DFT results

half-Heusler BiRhHf was studied in hybrid DFT (HSE06), where its computed band gap equals 0.76 eV.